| formula | system | theory | remark | result |
|---|---|---|---|---|
| reaction Ru(C2H5)Cp(CO)* → Ru(C2H5)(CO)* + (Cp)* on Ru(10-15) | - | rev-vdW-DF2 | this method missed its lab check; the barrier may be too low, as DFT didn't follow the whole path; the barrier may be far too high, as the path may not begin at the reactant's lowest pose | activation barrier from the adsorbed reactant 0.46 eV |
| V_O in TiN(001)/a-Al2O3/TiN(001) with 5.2×10¹⁴ cm⁻² extra O | N = 8.6×10¹³ cm⁻², a-Al2O3 site coordinated to 3 Al, 7.6 Å from the electrode's outermost plane at interface 1 | LAK | one site in one model; includes another atom's leaving its site; includes a wider rearrangement of the stack; a lone defect's would differ; not checked against measurements | formation energy at the electrode's Fermi level (against O2 molecules) 3.99 eV; scavenging energy to move this site's O into the electrode (negative if favourable) (between the electrode's inner atoms) 5.69 eV; scavenging energy to move this site's O into the electrode (negative if favourable) (in a vacancy of N that the electrode already has) -0.75 eV; energy to move this site's O to the nearer interface (negative if favourable) 1.38 eV |